DFT (PBE) run on CuAg3Br4 in P-43m finished: refractive index difference ne − no = 0.000
DFT (PBE) run on MgZn3Te4 in P-43m finished: refractive index difference ne − no = 0.000
DFT (PBEsol) run on cubic cesium hexabromostannate(IV) finished: refractive index difference ne − no = 0.000
DFT (PBEsol) run on Li4Mg4AsP3 in P-43m finished: refractive index difference ne − no = 0.000
DFT (PBEsol) run on Al4AsSb3 in P-43m finished: refractive index difference ne − no = 0.000
PBEsol+D3(BJ) run on Al4As3P in P-43m finished: refractive index difference ne − no = 0.000
DFT (PBE) run on V4Co4SnSi3 in P-43m finished: refractive index difference ne − no = 0.000
DFT (PBEsol) run on zinc-blende indium monophosphide finished: refractive index difference ne − no = 0.000
DFT (PBE) run on AgBr in F-43m finished: refractive index difference ne − no = 0.000
DFT (PBE) run on Li4Zn3CdP4 in P-43m finished: refractive index difference ne − no = 0.000
DFT (PBE) run on B4Sb3As in P-43m finished: refractive index difference ne − no = 0.000